Simulation summary

Within LDA, the (001) surface of TaRh2 (space group Cmcm) (7.8 Å film) is found to have a work function φ of 4.7 eV.
The (100) surface of Ir5Pt (space group Cmmm) (3.8 Å film) was studied in PBEsol, where its work function φ equals 5.9 eV.
The (001) surface of RuAsTe (space group P21/c) (11.7 Å film) was studied in rSCAN (remark: doubtful), where its work function φ equals 4.7 eV.
The (11-20) facet of PdNiCu2 (space group R-3m) (6.5 Å film) was studied in HSE06 (remark: doubtful), where its work function φ equals 4.3 eV.
Within vdW-DF-cx, the (100) facet of SrNi4In2 (space group I4/mcm) (7.8 Å film) is found to have a work function φ of 3.9 eV.
Within HSE06, the (110) facet of HfTi2V2N5 (space group I4/mmm) (8.5 Å film) is found to have a work function φ of 2.7 eV.
Within MS-PBEl, the (110) facet of YbGa (space group Pm-3m) (5.0 Å film) is found to have a work function φ of 2.9 eV.
Within LDA, the (10-11) facet of TiAl (space group R-3m) (10.0 Å film) is found to have a work function φ of 4.2 eV.
Within LDA, the (110) facet of WMn2Al (space group Fm-3m) (8.3 Å film) is found to have a work function φ of 4.8 eV.
The (10-11) facet of hexagonal Ti3Sn (6.9 Å film) was studied in HSE06, where its work function φ equals 3.5 eV.
Within HSE06, a (100) film of Sr6MgAg (about 9 Å thick ({110} on the underlying tetragonal axes)) is found to have a work function φ of 2.6 eV.
Within HSE06, the (010) facet of La2RhSn4 (space group Amm2) (11.5 Å film) (remark: doubtful: the cell's symmetry or starting geometry may have kept it from a lower structure) is found to have a work function φ of 3.7 eV.
Within HSE12s, the (111) facet of Ra2Si (space group Fm-3m) (9.3 Å film) is found to have a work function φ of 2.0 eV.
Within r2SCAN, a (010) film of CrIrNi (about 8 Å thick (on the ordered crystal's own axes), with Mn for the outermost Cr) (remark: doubtful) is found to have a work function φ of 5.0 eV.
The (10-10) facet of TiNbFe4 (space group P-3m1) (8.1 Å film) was studied in PBEsol, where its work function φ equals 4.2 eV.
Within HSE06, the (100) surface of Ca4Zn3In (space group I4/mmm) (7.8 Å film) is found to have a work function φ of 3.3 eV.
Within HSE06, the (110) facet of NbW4Mo5 (space group P4/mmm) (8.9 Å film) is found to have a work function φ of 4.7 eV.
The (010) surface of VMo3 (space group Immm) (8.7 Å film) was studied in HSE06, where its work function φ equals 4.6 eV.
The (10-10) facet of Zr6GeBi2 (space group P-62m) (19.8 Å film) was studied in r2SCAN, where its work function φ equals 3.7 eV.
Within HSE06, the (010) facet of HfTi2Se (space group Cmcm) (14.6 Å film) is found to have a work function φ of 3.5 eV.
A (100) film of CaPd2Sn (about 8 Å thick (on the ordered crystal's own axes), with Ge for the outermost Sn) was studied in PBEsol, where its work function φ equals 3.1 eV.
Within HSE12s, the (100) surface of Mg3Si2 (space group P43212) (10.4 Å film) is found to have a work function φ of 3.6 eV.
The (001) facet of Au12Ge (space group Im-3) (3.8 Å film) was studied in r2SCAN (remark: doubtful), where its work function φ equals 5.4 eV.
The (101) facet of Ru2CoAl2 (space group I4/mmm) (9.0 Å film) was studied in r2SCAN, where its work function φ equals 4.0 eV.
The (10-10) facet of SrMgAl4 (space group P6/mmm) (8.0 Å film) was studied in optB88-vdW (remark: doubtful), where its work function φ equals 4.6 eV.
Within r2SCAN+SOC, the (100) facet of TiNbMo4 (space group Cmmm) (8.9 Å film) is found to have a work function φ of 4.4 eV.
In experiments on HfN (Fm-3m), the work function is 3.7 eV. Within PBEsol, the (10-10) facet of HfN (space group P63/mmc) (10.8 Å film) is found to have a work function φ of 3.8 eV.
The (001) facet of TiTaO4 (space group P2/c) (5.0 Å film) was studied in PBEsol (remark: doubtful), where its work function φ equals 4.5 eV.
The (010) facet of CoPt2Ni3 (space group Cm) (6.6 Å film) was studied in r2SCAN, where its work function φ equals 4.6 eV.
Within PBEsol+D3, the (001) surface of Al5Se8 (space group F-43m) (15.6 Å film) (remark: doubtful: the result may owe much to the strain of another method's geometry) is found to have a work function φ of 5.6 eV.
In experiments on TaSi2 (P6222), the work function is 4.71 eV (298 K). Within HSE06, the (11-20) facet of C40 TaSi2 (5.6 Å film) is found to have a work function φ of 4.1 eV.
The (100) surface of Hf2Rh2Au (space group P4/mbm) (7.4 Å film) was studied in HSE06, where its work function φ equals 3.8 eV.